Computed values

According to PBEsol, the (110) surface of In2GaAs3 (C2221) (17.0 Å film) has an E_vac − E_VBM of 4.72 eV. According to SevenNet-l3i5 (machine-learned potential), the (010) surface of MgZn4O5 (Immm) (6.4 Å film) has a surface energy σ of 0.60 J/m^2. According to PBEsol, the (101) facet of tetragonal CrNb4Si3 (I4/mcm) (6.6-Å-thick slab) (remark: doubtful) has a magnetic moment per atom of 0.15 μ_B/atom. According to r2SCAN, triclinic Al3BNP3 (P1) has a cell parameter a of 3.502 Å, a unit cell dimension b of 6.096 Å, a cell parameter along the c axis of 6.173 Å, a calculated density of 2.647 g/cc, an avg. NN distance rNN of 1.986 Å and a P–neighbour distance averaged over the 3 closest atoms of 2.217 Å. According to HISS, the (010) surface of Ga2BP3 (Cm) (16.3 Å film) has an E_vac − E_VBM of 5.87 eV. According to r2SCAN+SOC, the (11-20) facet of hexagonal ordered Ta1.5Nb0.5CN (P-6m2) (6.0-Å-thick slab) has a work function φ of 4.37 eV. At the r2SCAN level, Bi2As2Se3O4 (Amm2) shows an average volume per atom of 18.6 Å³/atom. At the r2SCAN level, a neutral Ga vacancy (next to 2 As, 1 P and 1 Sb) in monoclinic As4Ga6PSb (Pm) (24-atom supercell) shows a calculated widest DOS gap near the Fermi level EF of 0.269 eV and a calculated E_gap (HOMO-LUMO) of 0.000 eV. According to PBEsol, the (100) surface of SrMg2SnSi (I4mm) (4.6 Å film) has a work function φ of 3.21 eV. At the HSE12s level, the (001) facet of tetragonal OZr2 (P42/mnm) (9.8-Å-thick slab) (remark: doubtful: it includes the strain energy of another functional's geometry) shows a surface energy σ of 1.87 J/m^2. According to HSE06, tetragonal Cr2Ta5V (I4/mmm) has a calculated band-gap energy of 0.00 eV. At the LDA level, a neutral Sc vacancy (12-fold site) in orthorhombic Ga2Sc5Te (Fmmm) (32-atom host supercell, chemical potentials taken from the elemental phases) (remark: doubtful: it includes the strain energy of another functional's geometry) shows a ΔEf of 1.90 eV. At the rVV10 level, substitutional In on the Si site in monoclinic S2Si (P21/c) (1-in-12 replacement) shows a cell spin magnetic moment of 0.933 μB and a maximum spin magnetic moment on a single atom of 0.126 μB. At the HISS+SOC level, the (100) surface of Ag2SnS2Se (Cmc21) (12.2 Å film) shows a calculated band-gap energy of 2.27 eV. At the SOGGA11-X level, Sb substituting for Ge (site 1 of 2) in Al2Ge2O7 (P21/m) (1 in 8) (remark: doubtful) shows a calculated widest DOS gap near the Fermi level EF of 3.205 eV. At the PET-OMat-S (machine-learned potential) level, tetragonal CdGeN2 (I-42d) shows an average volume per atom of 13.5 Å³/atom.